DFT results

Task: estimate the RPBE result for germanium (Ge) (space group Fd3̄m) (under [110] uniaxial tensile stress).
Answer: true tensile stress at 15% strain 9.79 GPa, true tensile stress at 17.5% strain 10.3 GPa, true tensile stress at 20% strain 10.5 GPa, true tensile stress at 22.5% strain 10.6 GPa, true tensile stress at 25% strain 10.7 GPa and true tensile stress at 27.5% strain 10.4 GPa

Q: What does DFT-r2SCAN give for Ge on Ga's site next to interstitial H in wurtzite GaN (space group P63mc) (charge 0, Cs symmetry, local vibrational mode: the 3rd highest of 3)?
A: The H→D isotope shift of the defect's harmonic vibrational frequency is -335.4 cm-1 and the H/D wavenumber ratio in the harmonic approximation on deuteration of the defect is 1.358.